Computed values

Crystal & Symmetry & System & Functional & Electronic DOS in a window of about ±0.2 eV centered on the Fermi energy [states/eV per atom] \\
\hline
monoclinic AlAsS$_{2}$ & P2/c & external pressure of 3 GPa & HSE06 & 0.114 \\